Calculated properties

Q: What does GGA-PBEsol give for a film with its surfaces parallel to the (101) planes of tungsten disilicide (around 9 Å in thickness)?
A: The N(E) within ~0.2 eV of E$_F$ is 0.443 states/eV per atom.

Task: estimate the optB88-vdW result for the (100) surface of RuC2 (Pmmn) (5.1 Å film) (remark: doubtful: the cells may differ in a second way, such as a distortion that only some of them made, so their differences needn't come from the stated change).
Answer: N(E) within ~0.2 eV of E$_F$ 0.698 states/eV per atom

Task: estimate the PBE+D3(BJ) result for a free-standing 2D crystal of Hf$_3$Se$_8$Ta (No. 12) (2 layers thick).
Answer: N(E) within ~0.2 eV of E$_F$ 0.290 states/eV per atom

Task: estimate the LDA result for a free-standing 2D crystal of germanium diselenide (No. 164) (2 layers thick).
Answer: N(E) within ~0.2 eV of E$_F$ 0.295 states/eV per atom

Q: What does r²SCAN give for the (100) AlB$_2$N$_2$P surface (No. 44) (t$_{film}$ = 4.0 Å)?
A: The N(E) within ~0.2 eV of E$_F$ is 0.214 states/eV per atom.

Task: estimate the GGA-PBEsol result for the (110) body-centered cubic niobium surface (t$_{film}$ = 9.4 Å).
Answer: N(E) within ~0.2 eV of E$_F$ 1.349 states/eV per atom

Q: What does PBE+D3(BJ) give for a free-standing 2D crystal of HfNbTe$_6$Zr (No. 8) (2 layers thick)?
A: The N(E) within ~0.2 eV of E$_F$ is 0.535 states/eV per atom.

Q: What does rVV10 give for the (110) CrMo$_2$ surface (No. 139) (t$_{film}$ = 4.3 Å) (remark: doubtful)?
A: The N(E) within ~0.2 eV of E$_F$ is 1.168 states/eV per atom.